Computed values

an O vacancy near the interface of amorphous La2O3 on amorphous SiO2, 1.5 Å into the amorphous La2O3 from interface 2, at a site bonded to 4 La by HSE (remark: one site in one model; shallow levels aren't counted; the defect moves or rebonds away from this site; a nearby site is lower; a lower state of another sort isn't counted; a lower structure may be missing) → preferred charge state for a Fermi level at the valence band top of amorphous La2O3 2 e, stable charge state with the Fermi level at the conduction band minimum of a-La2O3 -1 e